| formula | system | functional | remark | mean reaction energy between zero coverage and this coverage [eV] | mean energy of reaction for raising the coverage from 2.2 per nm² to this value [eV] |
|---|---|---|---|---|---|
| F-modified alpha-Al2O3(0001) carrying 15.3 bridging F per nm², after each of 2.9 O per nm² was replaced by 2 F | reaction O(surface) + 2 HF(g) → 2 F(surface) + H2O(g), surface unit cell of 1.37 nm² | r²SCAN+rVV10 | not checked against measurements; a rebuilt layer, which a real surface needn't reach | -0.59 | -0.51 |